Simulation summary

[r²SCAN+rVV10] bare TiN(100) slab, inhibitor layer of trimethoxy(propyl)silane (bound by Si(nPr)(OMe)3 → SiC5H13O2* + CH3O*), 1.78 nm² surface unit cell (remark: this method missed its lab check on layers' densities and losses; its electronic state is in doubt): areal density at saturation (limit: no sites left, or further molecules bound more than 0.5 eV less strongly than the first) = 1.7 molecules per nm²
[RPBE] L12 scandium trialuminide [Pm-3m], point defect Zr_Al (remark: not checked against measurements): relaxation volume = 14.1 Å^3, minimum dE_f/dε over defect orientations for biaxial tensile strain in the (001) plane = -129 meV/%, (dE_f/dε_∥)_max over orientations, (001) biaxial strain, tension positive = -85 meV/%, strain derivative of the defect formation energy for uniaxial stress along [100] (tensile strain positive), minimum over defect orientations = -71 meV/%, strain sensitivity of the defect formation energy under [100] uniaxial tensile stress, signed maximum over orientations = -35 meV/%
[r²SCAN] TiAl3 (titanium trialuminide) [I4/mmm], carbon trapped by the aluminum vacancy, most favorable of the nonequivalent Al sites, C surrounded by 2 Ti and 3 Al atoms: partial charge on carbon from Bader analysis = -2.55 e, V_Bader(C) = 17.8 Å^3
[PBEsol on r²SCAN geometries] Nb [Im-3m], Co on Nb's site: μ(Co) = 0.0 μB
[HSE06] O vacancy with added 2 F near the interface of SiO2 on the polar faces of 4H-SiC, 0.9 Å inside the amorphous SiO2 layer from interface 1, which it forms with the Si face ((0001)) of 4H-SiC (remark: one site in one model; shallow levels aren't counted): charge state stable throughout the bandgap of 4H-SiC = 0.00 e
[PBE0-D3(BJ)/SMD//B3LYP-D4] H2O + GeF2(GeH3)2 reaction yielding GeH4 + GeF2(OH)(GeH3) in water, un-ionized molecules at 1 M in pure water, without explicit solvation (remark: checked against only a few measurements): reaction free energy at 25 °C = -12.7 kJ mol⁻¹
[HSE06-D3(BJ)//r²SCAN+rVV10] fluorinated beta-Ga2O3(010), 11.6 F/nm², reaction Ga(hfac)* + F* + Hhfac(g) → Ga(hfac)2* + HF(g) at a top Ga atom (originally bonded to 3 F and 2 O), surface unit cell of 1.37 nm² (remark: not checked against measurements; a state may be metastable; the surface is metastable, as it has a lower form): ligand uptake energy (negative = exothermic) = 0.57 eV
[HISS] interstitial hydrogen in low-density amorphous InGaZnO4 (4.75 g/cm³), N = 168 atoms, sample 8, E_F − E_CBM = 0, with respect to ½H2 (remark: a learned potential made the glass; not checked against measurements): ΔE_f of the most stable configuration among the sites, q = +1 = -1.01 eV, most-stable-site formation energy (charge -1, only hydridic H counted at -1) = -0.06 eV